* bismuth-doped ZrO2 in the polar Pca2_1 phase, Bi on 6.25% of cation sites with compensating V_O on 1.56% of O sites, stress-free, one quasi-random Zr30Bi2O63 cell, single domain, axis 1 the long one and 3 along the polarization as counted from fluorite: HSE06 (remark: not checked against measurements) elastic constant C44 84 GPa, elastic constant C55 72 GPa, elastic constant C66 106 GPa
* aluminum-doped ZrO2 in the polar Pca2_1 phase, Al on 6.25% of cation sites with compensating V_O on 1.56% of O sites, (001) film at +2% biaxial strain, one quasi-random Zr30Al2O63 cell, single domain, axis 1 the long one and 3 along the polarization as counted from fluorite: r2SCAN+rVV10 (remark: not checked against measurements; the polar phase is strongly distorted) elastic constant C44 68 GPa, elastic constant C55 33 GPa, elastic constant C66 70 GPa
* polar orthorhombic (Pca21) Hf0.5Zr0.5O2 with Ce on 12.5% of the cation sites, (111) film at +2% biaxial strain, one quasi-random Hf14Zr14Ce4O64 cell, single domain, axis 1 the long one and 3 along the polarization as counted from fluorite: LDA (remark: not checked against measurements) elastic constant C44 78 GPa, elastic constant C55 69 GPa, elastic constant C66 103 GPa
* calcium-doped Hf0.5Zr0.5O2 in the polar Pca2_1 phase, Ca on 3.12% of cation sites with compensating V_O on 1.56% of O sites, (111) film at -3% biaxial strain, one quasi-random Zr16Hf15CaO63 cell, single domain, axis 1 the long one and 3 along the polarization as counted from fluorite: LDA (remark: not checked against measurements) elastic constant C44 85 GPa, elastic constant C55 88 GPa, elastic constant C66 124 GPa
* substoichiometric polar Pca2_1 Hf0.25Zr0.75O2 with uncompensated oxygen vacancies occupying 4.69% of the O sublattice, stress-free, one quasi-random Zr24Hf8O61 cell, single domain, axis 1 the long one and 3 along the polarization as counted from fluorite: r²SCAN (remark: not checked against measurements) elastic constant C44 87 GPa, elastic constant C55 86 GPa, elastic constant C66 125 GPa
* polar orthorhombic (Pca21) ZrO2 with Sr on 3.12% of the cation sites and compensating vacancies on 1.56% of the O sites, (001) film at -2% biaxial strain, one quasi-random Zr31SrO63 cell, single domain, axis 1 the long one and 3 along the polarization as counted from fluorite: r2SCAN+rVV10 (remark: not checked against measurements) elastic constant C44 88 GPa, elastic constant C55 92 GPa, elastic constant C66 130 GPa
* polar orthorhombic (Pca21) ZrO2 with Te on 6.25% of the cation sites, stress-free, one quasi-random Zr30Te2O64 cell, single domain, axis 1 the long one and 3 along the polarization as counted from fluorite: r²SCAN (remark: not checked against measurements) elastic constant C44 85 GPa, elastic constant C55 83 GPa, elastic constant C66 112 GPa
* polar orthorhombic (Pca21) ZrO2 with La on 6.25% of the cation sites and Mo on 3.12% of the cation sites, stress-free, one quasi-random Zr29La2MoO64 cell, single domain, axis 1 the long one and 3 along the polarization as counted from fluorite: r²SCAN (remark: not checked against measurements) elastic constant C44 76 GPa, elastic constant C55 62 GPa, elastic constant C66 95 GPa
* polar orthorhombic (Pca21) Hf0.5Zr0.5O2 with Y on 6.25% of the cation sites and compensating vacancies on 1.56% of the O sites, (111) film at -3% biaxial strain, one quasi-random Hf15Zr15Y2O63 cell, single domain, axis 1 the long one and 3 along the polarization as counted from fluorite: r2SCAN+rVV10 (remark: not checked against measurements) elastic constant C44 85 GPa, elastic constant C55 84 GPa, elastic constant C66 124 GPa
* indium-doped ZrO2 in the polar Pca2_1 phase, In on 6.25% of cation sites with compensating V_O on 1.56% of O sites, (001) film at 0% biaxial strain, one quasi-random Zr30In2O63 cell, single domain, axis 1 the long one and 3 along the polarization as counted from fluorite: LDA (remark: not checked against measurements) elastic constant C44 80 GPa, elastic constant C55 83 GPa, elastic constant C66 115 GPa
* polar o-HfO2 (Pca2_1) with a cation sublattice that is 6.25% Mo and 3.12% vacant, the vacancies compensating the Mo, stress-free, one quasi-random Hf29Mo2O64 cell, single domain, axis 1 the long one and 3 along the polarization as counted from fluorite: HSE06 (remark: not checked against measurements) elastic constant C44 79 GPa, elastic constant C55 73 GPa, elastic constant C66 112 GPa
* polar orthorhombic (Pca21) Hf0.25Zr0.75O2 with Ge on 3.12% of the cation sites, stress-free, one quasi-random Zr24Hf7GeO64 cell, single domain, axis 1 the long one and 3 along the polarization as counted from fluorite: PBEsol (remark: not checked against measurements) elastic constant C44 80 GPa, elastic constant C55 78 GPa, elastic constant C66 115 GPa
* gadolinium-doped Hf0.5Zr0.5O2 in the polar Pca2_1 phase, Gd on 6.25% of cation sites with compensating V_O on 1.56% of O sites, (001) film at +3% biaxial strain, one quasi-random Hf15Zr15Gd2O63 cell, single domain, axis 1 the long one and 3 along the polarization as counted from fluorite: r2SCAN+rVV10 (remark: not checked against measurements) elastic constant C44 77 GPa, elastic constant C55 42 GPa, elastic constant C66 80 GPa
* polar orthorhombic (Pca21) Hf0.25Zr0.75O2 with Ce on 6.25% of the cation sites, stress-free, one quasi-random Zr23Hf7Ce2O64 cell, single domain, axis 1 the long one and 3 along the polarization as counted from fluorite: r²SCAN (remark: not checked against measurements) elastic constant C44 85 GPa, elastic constant C55 81 GPa, elastic constant C66 117 GPa
* polar orthorhombic (space group No. 29) HfO2 with Si on 6.25% of cation sites, the dopants arranged to fill adjacent cation planes normal to c in turn, stress-free, Hf30Si2O64 cell, single domain, axis 1 the long one and 3 along the polarization as counted from fluorite: LDA (remark: not checked against measurements) elastic constant C44 85 GPa, elastic constant C55 68 GPa, elastic constant C66 114 GPa
* polar orthorhombic (Pca21) ZrO2 with Ce on 12.5% of the cation sites, (001) film at +2% biaxial strain, one quasi-random Zr28Ce4O64 cell, single domain, axis 1 the long one and 3 along the polarization as counted from fluorite: PBEsol (remark: not checked against measurements) elastic constant C44 71 GPa, elastic constant C55 56 GPa, elastic constant C66 84 GPa
* polar orthorhombic (Pca21) HfO2 with Ba on 3.12% of the cation sites and compensating vacancies on 1.56% of the O sites, (001) film at -2% biaxial strain, one quasi-random Hf31BaO63 cell, single domain, axis 1 the long one and 3 along the polarization as counted from fluorite: r2SCAN+rVV10 (remark: not checked against measurements) elastic constant C44 100 GPa, elastic constant C55 103 GPa, elastic constant C66 144 GPa
* polar orthorhombic (Pca21) ZrO2 with Ce on 6.25% of the cation sites, (001) film at +2% biaxial strain, one quasi-random Zr30Ce2O64 cell, single domain, axis 1 the long one and 3 along the polarization as counted from fluorite: r²SCAN (remark: not checked against measurements) elastic constant C44 77 GPa, elastic constant C55 54 GPa, elastic constant C66 87 GPa
* aluminum-doped Hf0.5Zr0.5O2 in the polar Pca2_1 phase, Al on 18.8% of cation sites with compensating V_O on 4.69% of O sites, stress-free, one quasi-random Hf13Zr13Al6O61 cell, single domain, axis 1 the long one and 3 along the polarization as counted from fluorite: LDA (remark: not checked against measurements) elastic constant C44 76 GPa, elastic constant C55 70 GPa, elastic constant C66 81 GPa
* polar orthorhombic (Pca21) Hf0.5Zr0.5O2 with Ce on 6.25% of the cation sites, stress-free, one quasi-random Hf15Zr15Ce2O64 cell, single domain, axis 1 the long one and 3 along the polarization as counted from fluorite: PBEsol (remark: not checked against measurements) elastic constant C44 83 GPa, elastic constant C55 83 GPa, elastic constant C66 120 GPa
* o-HfO2 (Pca2₁, polar), stress-free, single domain, axis 1 the long one and 3 along the polarization as counted from fluorite: HSE06 (remark: not checked against measurements) elastic constant C44 100 GPa, elastic constant C55 93 GPa, elastic constant C66 137 GPa
* calcium-doped ZrO2 in the polar Pca2_1 phase, Ca on 3.12% of cation sites with compensating V_O on 1.56% of O sites, (001) film at +1% biaxial strain, one quasi-random Zr31CaO63 cell, single domain, axis 1 the long one and 3 along the polarization as counted from fluorite: r2SCAN+rVV10 (remark: not checked against measurements) elastic constant C44 80 GPa, elastic constant C55 73 GPa, elastic constant C66 104 GPa
* substoichiometric polar Pca2_1 ZrO2 with uncompensated oxygen vacancies occupying 1.56% of the O sublattice, (001) film at +2% biaxial strain, Zr32O63 cell, single domain, axis 1 the long one and 3 along the polarization as counted from fluorite: r²SCAN (remark: not checked against measurements) elastic constant C44 80 GPa, elastic constant C55 63 GPa, elastic constant C66 96 GPa
* ZrO2 in the polar orthorhombic Pca2_1 structure with La replacing 6.25% and Ga replacing 6.25% of the cations, charge-balanced by vacancies on 3.12% of the O sites, stress-free, one quasi-random Zr28La2Ga2O62 cell, single domain, axis 1 the long one and 3 along the polarization as counted from fluorite: PBEsol (remark: not checked against measurements; the polar phase is strongly distorted) elastic constant C44 47 GPa, elastic constant C55 38 GPa, elastic constant C66 57 GPa
* polar orthorhombic (Pca21) Hf0.5Zr0.5O2 with Mg on 3.12% of the cation sites and compensating vacancies on 1.56% of the O sites, (001) film at +2% biaxial strain, one quasi-random Zr16Hf15MgO63 cell, single domain, axis 1 the long one and 3 along the polarization as counted from fluorite: LDA (remark: not checked against measurements) elastic constant C44 81 GPa, elastic constant C55 74 GPa, elastic constant C66 107 GPa
* calcium-doped HfO2 in the polar Pca2_1 phase, Ca on 3.12% of cation sites with compensating V_O on 1.56% of O sites, (001) film at -1% biaxial strain, one quasi-random Hf31CaO63 cell, single domain, axis 1 the long one and 3 along the polarization as counted from fluorite: r2SCAN+rVV10 (remark: not checked against measurements) elastic constant C44 96 GPa, elastic constant C55 96 GPa, elastic constant C66 137 GPa
* polar Pca2₁ ZrO2 with cation-site fractions of 3.12% In and 3.12% Ta, stress-free, one quasi-random Zr30InTaO64 cell, single domain, axis 1 the long one and 3 along the polarization as counted from fluorite: PBEsol (remark: not checked against measurements) elastic constant C44 81 GPa, elastic constant C55 82 GPa, elastic constant C66 119 GPa
* Hf0.5Zr0.5O2 (polar orthorhombic, Pca2_1) with Y on 6.25% of cation sites and O-site vacancies of which 1.56% of O sites are compensating and 1.56% uncompensated, stress-free, one quasi-random Hf15Zr15Y2O62 cell, single domain, axis 1 the long one and 3 along the polarization as counted from fluorite: r2SCAN+rVV10 (remark: not checked against measurements) elastic constant C44 85 GPa, elastic constant C55 80 GPa, elastic constant C66 117 GPa
* barium-doped Hf0.5Zr0.5O2 in the polar Pca2_1 phase, Ba on 3.12% of cation sites with compensating V_O on 1.56% of O sites, stress-free, one quasi-random Zr16Hf15BaO63 cell, single domain, axis 1 the long one and 3 along the polarization as counted from fluorite: r2SCAN+rVV10 (remark: not checked against measurements) elastic constant C44 90 GPa, elastic constant C55 87 GPa, elastic constant C66 120 GPa
* lanthanum-doped Hf0.75Zr0.25O2 in the polar Pca2_1 phase, La on 6.25% of cation sites with compensating V_O on 1.56% of O sites, stress-free, one quasi-random Hf23Zr7La2O63 cell, single domain, axis 1 the long one and 3 along the polarization as counted from fluorite: r2SCAN+rVV10 (remark: not checked against measurements) elastic constant C44 90 GPa, elastic constant C55 84 GPa, elastic constant C66 117 GPa
* gadolinium-doped HfO2 in the polar Pca2_1 phase, Gd on 6.25% of cation sites with compensating V_O on 1.56% of O sites, (111) film at +2% biaxial strain, one quasi-random Hf30Gd2O63 cell, single domain, axis 1 the long one and 3 along the polarization as counted from fluorite: LDA (remark: not checked against measurements) elastic constant C44 82 GPa, elastic constant C55 68 GPa, elastic constant C66 107 GPa
* strontium-doped Hf0.5Zr0.5O2 in the polar Pca2_1 phase, Sr on 3.12% of cation sites with compensating V_O on 1.56% of O sites, (001) film at 0% biaxial strain, one quasi-random Zr16Hf15SrO63 cell, single domain, axis 1 the long one and 3 along the polarization as counted from fluorite: PBEsol (remark: not checked against measurements) elastic constant C44 83 GPa, elastic constant C55 80 GPa, elastic constant C66 113 GPa